Calculated properties

## Fm-3m Ar (111)/P-6m2 GaSe (0001) stack
r2SCAN+rVV10 results
work of separation: 0.15 J/m²
closest atomic contact across the interface: 4.04 Å
interface dipole Δ: -0.10 eV

## Fm-3m PbSe (100)/Pnma YCuS2 (100) stack
r2SCAN+rVV10 results
work of separation: 0.40 J/m²
closest atomic contact across the interface: 2.89 Å
interface dipole Δ: -0.63 eV

## P4mm BaTiO3 (100)/P6_3/mmc CuAlO2 (10-10) stack
r2SCAN+rVV10 results
work of separation: 1.00 J/m²
closest atomic contact across the interface: 1.92 Å
interface dipole Δ: -0.57 eV

## P2_1/c HfO2 (10-1)/P6_3mc ZnO (10-10) stack
r2SCAN+rVV10 results
work of separation: 1.83 J/m²
closest atomic contact across the interface: 1.98 Å
interface dipole Δ: 0.41 eV

## P6_3/mmc BN (0001)/I4/mcm BaTe2 (100) stack
r2SCAN+rVV10 results
work of separation: 0.24 J/m²
closest atomic contact across the interface: 3.58 Å
interface dipole Δ: -0.28 eV

## IrO2 (110) (rutile type)–Au (111) interface
r2SCAN+rVV10 results
work of separation: 1.68 J/m²
adhesion work (no more than twice the surface energy of the metal): 1.68 J/m²
interfacial distance: 1.70 Å

## Ibam SiSe2(100) on R-3m Bi2Te3(0001)
r2SCAN+rVV10 results
work of separation: 0.14 J/m²
closest atomic contact across the interface: 3.74 Å
interface dipole Δ: -0.06 eV

## Fm-3m HoS (100)/P-4m2 Ga2AsP (001) [zincblende (100)] stack
r2SCAN+rVV10 results
remark: this method failed a lab check: work of separation
work of separation: 1.38 J/m²

## P4/nmm HfSiS (001)/F-43m BeSe (110) stack
r2SCAN+rVV10 results
remark: this method failed a lab check: work of separation
work of separation: 0.54 J/m²

## BaO-terminated BaZrO3 (001) (cubic perovskite type)–V (110) interface
r2SCAN+rVV10 results
remark: this method failed a lab check: a work of adhesion's change between two substrates
work of separation: 1.31 J/m²
adhesion work (no more than twice the surface energy of the metal): 1.31 J/m²
equilibrium contact angle: 124 degrees

## P4_2/nmc Nb4O5 (100)/P6_3/mmc MnAs (10-10) stack
r2SCAN+rVV10 results
work of separation: 2.45 J/m²
closest atomic contact across the interface: 2.16 Å
work function difference (film minus the substrate): -0.88 eV

## I4/m Ba2CaWO6(001) on P4/nmm BaZrN2(001)
r2SCAN+rVV10 results
work of separation: 2.52 J/m²
closest atomic contact across the interface: 2.03 Å
interface dipole Δ: 1.97 eV